ordered In0.25Ga0.75Se (No. 160) | r2SCAN+rVV10 with independent particles and HSE06's gap, at long wavelengths | long-wave birefringence by independent particles: 0.006 | long-wave refractive index by independent particles: 2.71
Ga1 I1 Te1 (No. 31) | r2SCAN+rVV10 with independent particles and HSE06's gap, at long wavelengths | long-wave birefringence by independent particles: 0.062 | long-wave refractive index by independent particles: 2.58
ordered K2Se0.5S0.5 (No. 123) | r2SCAN with independent particles and HSE06's gap, at long wavelengths | long-wave birefringence by independent particles: 0.001 | long-wave refractive index by independent particles: 1.77
Cs3Sn2Br9 (P63mc) | r2SCAN+rVV10 with independent particles and HSE06's gap, at long wavelengths | long-wave birefringence by independent particles: 0.118 | long-wave refractive index by independent particles: 2.01